Calculated properties

Cu in Fm-3m, Hf on Cu's site | RPBE (remark: the same calculation in PBEsol missed its lab check) | isotropic elastic dipole (positive for lattice expansion) 8.6 eV
hydroxylated monoclinic HfO2(-111), with 2.3 terminal OH and 2.3 bridging OH per nm², C atom (bonded to H, O and 2 C) of intact adsorbed AlMe2(OiPr), coverage 0.76 per nm² | r2SCAN ΔSCF on r2SCAN+rVV10 geometries (remark: its lab check passed, but had no case like this) | carbon 1s ionisation energy referred to the adsorbate-free surface's vacuum level after calibration against a single measured line 291.05 eV
amorphous SiO$_2$ surface carrying 4.1 × 10¹⁴ OH/cm², band of the bend of OH bonded to Si (mixed with the Si-O stretch of OH bonded to Si; motion of the slab's own bonds; the 3rd highest in wavenumber of 3 such; one mode per cell) at the reacting site before the step O-H* + Si(nPr)(OMe)3 → O-Si(nPr)(OMe)2* + MeOH, A$_{cell}$ = 1.5 nm² | r2SCAN+rVV10 (remark: not checked against measurements; one small patch, and a learned potential made the glass; less sure, as it couples to atoms that were held) | absolute IR intensity A per cell (E-field perpendicular to the surface) 21 km/mol
Sn$_7$La$_3$ in Cmmm, orthorhombic, DFT-r2SCAN optimised structure, a$_0$ < c$_0$ < b$_0$ | PBEsol + Boltzmann transport with a constant relaxation time (remark: the same calculation in r2SCAN missed its lab check on Hall coefficients for a constant mean free path) | normal Hall coefficient at 295 K (low field along a, negative for n-type conduction) 0.097 ×10⁻¹⁰ m³/C | normal Hall coefficient at 295 K (low field along b, negative for n-type conduction) -5.97 ×10⁻¹⁰ m³/C | R$_H$ (ordinary, B → 0, B ∥ c, T = 295 K, negative if electron-like) 11.3 ×10⁻¹⁰ m³/C | direction-averaged ordinary low-field Hall coefficient R$_H$ at 295 K (negative for electrons) 1.82 ×10⁻¹⁰ m³/C
organosilicate glass (SiCOH) with 25% of the bridging O atoms replaced by CH$_2$ (Si$_{32}$C$_{16}$O$_{48}$H$_{32}$ supercell), one Xe atom, at the minimum-energy site of one simulation cell, centre 2.97 Å from the closest atom of the guest-free glass, closest contact Xe···H = 3.07 Å | r2SCAN+rVV10 (remark: not checked against measurements; the glass is a bond-switching model) | solution energy (relative to the free gas, negative if bound) -0.33 eV | vibrational zero-point contribution to the solution energy E$_{sol}$ 0.01 eV
GaSb in F-43m, cubic, 90° Shockley partials, Burgers vector 1/6⟨112⟩, line along ⟨110⟩, glide plane (111), core structure: glide set, with the double-period reconstruction, dipole array with cores 21 Å apart | HSE06 on r2SCAN geometries (remark: this method missed its lab check) | E$_{HOMO}$ − E$_{VBM}$(bulk) over both dislocation cores, with bulk E$_g$ = 0.78 eV 0.10 eV | E$_{LUMO}$ − E$_{VBM}$(bulk), lowest over both cores (bulk E$_g$ = 0.78 eV) 0.68 eV
bare W(110) surface, C atom (in C6H15NSi; bonded to H, N and 2 C; one of 2 alike) of reacted SiH3(NiPr2) (split into C6H16NSi (on W) and H (on W)), coverage = 0.88/nm2 | PBEsol ΔSCF on r2SCAN+rVV10 geometries (remark: not checked against measurements; other products may be lower) | core-level C 1s binding-energy shift (relative to C bonded to H, N and 2 C in gaseous SiH3(NiPr2), after adding the adsorbate-free surface's work function) -0.74 eV
GaN (wurtzite), Lu content 16.7% of cation sites, (0001) film, -1% biaxial strain, Ga$_{40}$Lu$_8$N$_{48}$ SQS cell, homogeneous polarization switching via the h-BN-like structure | PBEsol (remark: the same calculation in r2SCAN+rVV10 missed its lab check; real films switch at far lower fields) | forward intrinsic coercive field (maximum-slope estimate from the switching path) 37.8 MV/cm | intrinsic coercive field from the maximum slope of the switching path, backward 38.1 MV/cm